Sc2V3O8 (scandium vanadium oxide) [C2/m, #12] | DFT-r2SCAN | density: 4.14 g/cm³ | energy above competing phases: 82 meV/atom | cohesive energy: 6.48 eV/atom | states at Fermi level: 0.27 per eV per atom